Calculated properties

At the DFT (r2SCAN) level, Ru3HgC (Pm-3m) shows a density of states within about 0.2 eV of the Fermi level of 0.608 states/eV per atom.